Calculated properties

Crystal & Case & Functional & Remark & Closest-contact distance between adsorbate H and surface Ti atoms not bonded to each other [Å] & Maximum change in Hf–C bond length upon adsorption [Å] \\
\hline
HfCp2Me2 adsorbed on hydroxylated anatase TiO2(001), with 4.7 terminal OH per nm² & adsorbed without dissociation, 0.78/nm² & r²SCAN+rVV10 & the real surface's reconstruction is left out & 3.02 & 0.022 \\